Computed values

[r²SCAN+rVV10] monoclinic Al₇Sb₂Te₈ in C2: formation energy = -0.4 eV per atom
[DFT-r2SCAN] WMoO6 in Pc: formation energy = -2.2 eV per atom